* CuHgNaSe<sub>4</sub>Sn (I-4), -1.2% (110) biaxial strain: PBEsol lowest ω<sub>opt</sub>(Γ) (< 0 if imaginary) 28.44 1/cm
* Li<sub>2</sub>Na<sub>2</sub>O<sub>4</sub>Ti (C2/m): MACE-MPA-0 (machine-learned potential) lowest ω<sub>opt</sub>(Γ) (< 0 if imaginary) -192.3 1/cm
* eta-Ti3N2 (R-3m), at 4.5 GPa: r2SCAN electronic density of states near the Fermi level (within about 0.2 eV) 0.395 states/eV per atom
* AsPRu<sub>4</sub>Si<sub>2</sub>Sr<sub>2</sub> (Amm2): PBEsol (remark: doubtful: it relaxed to a cell whose proportions differ from the given one's by over 8%) volume 17.7 Å3/atom